First-principles data

Calculations on a Ga atom (bonded to 4 O at 1.84 to 1.88 Å) in a-InGaZnO4 (cooling rate 270 K/ps) (quenched, defect-free, sample ID 4) with r2SCAN (remark: such values missed their lab check; a learned potential made the glass; the sign means little, as η is near 1) yield a quadrupole interaction constant C_Q of the ⁷¹Ga nucleus of 7.9 MHz and an EFG asymmetry parameter η of 0.97.